Simulation summary

Formula & Space group & Case & Functional & Remark & Work function [eV] \\
\hline
(0 1 0) Sc$_{6}$NiGa$_{5}$ surface & Cmmm & 20.8-Å-thick slab & r²SCAN+rVV10 & doubtful: the result may have an error that comes from the set-up or the analysis & 3.94 \\